amorphous InGaZnO4 of low density (4.75 g/cm³), O atom (bonded to 1 In, 1 Ga and 1 Zn; 3.92 Å from the defect) (the lower in coupling of 2 such) at interstitial H (charge +1; as a hydroxyl; nearest metals Zn at 2.5 Å, Ga at 2.6 Å, Zn at 2.6 Å, In at 2.6 Å and In at 2.8 Å)
functional: LAK on r²SCAN geometries
remark: such values missed their lab check; a learned potential made the glass
¹⁷O NMR quadrupolar coupling parameter C_Q: 3.65 MHz

amorphous phase of In-Ga-Zn-O with 2:1:1 cation stoichiometry, O atom (bonded to 1 In, 2 Ga and 1 Zn; to 2 Ga and 1 Zn without the defect; 3.22 Å from the defect) at an O vacancy holding two H (charge +2; as one H on metal and a hydroxyl; the missing O was bonded to 2 Ga and 1 Zn; nearest metals Ga at 1.8 Å, Ga at 1.9 Å, Zn at 2.1 Å, Ga at 2.5 Å and Ga at 3.7 Å)
functional: r2SCAN
remark: such values missed their lab check; a learned potential made the glass
¹⁷O NMR quadrupolar coupling parameter C_Q: -3.59 MHz
electric field gradient asymmetry parameter: 0.06

amorphous gallium zinc oxide with an atomic Ga:Zn ratio of 1:2, O atom (bonded to 4 Zn; 3.72 Å from the defect) at an O vacancy holding one H (charge -1; as H on metal; the missing O was bonded to 1 Ga and 3 Zn; nearest metals Zn at 1.5 Å, Zn at 1.6 Å, Zn at 1.8 Å, Zn at 2.0 Å and Zn at 3.3 Å)
functional: LAK on r²SCAN geometries
remark: such values missed their lab check; a learned potential made the glass; metals trap two of the electrons, and in HSE06 such forms are almost never as stable as charge +1
¹⁷O NMR quadrupolar coupling parameter C_Q: -2.32 MHz